{"compound": "ordered Hf₁.₅Zr₀.₅BiAs(11-20) slab", "space_group": "#156", "system": "5.9 Å thick film", "method": "WC", "electronic DOS in a window of about ±0.2 eV centered on the Fermi energy [states/eV per atom]": 0.452}
{"compound": "MgCu₅", "system": "(110) slab, roughly 10 Å in thickness, a {311} face of the cubic parent, outermost copper substituted with palladium", "method": "HSE06 hybrid DFT", "remark": "doubtful", "electronic DOS in a window of about ±0.2 eV centered on the Fermi energy [states/eV per atom]": 0.263}
{"compound": "CrIr₂", "space_group": "#189", "method": "r2SCAN meta-GGA", "electronic DOS in a window of about ±0.2 eV centered on the Fermi energy [states/eV per atom]": 0.916}
{"compound": "Sc₂Au₃Ag", "system": "(110) slab, thickness ~12 Å, Cu replacing the outermost Ag atoms", "method": "GGA-PBEsol", "electronic DOS in a window of about ±0.2 eV centered on the Fermi energy [states/eV per atom]": 0.550}